compound	symmetry	theory	ε_1 at 633 nm	imaginary part of the dielectric function at 633 nm
La3Ir2In3	C2/m	DFT (r2SCAN)	-0.70	19
LaMnPdSi2	I-4m2	DFT (r2SCAN)	7.7	18